We ran PBE+D3(BJ) on NiRhCl6 (space group No. 5) and found that its average distance from the Rh site to its 6 nearest neighbors is 2.330 Å.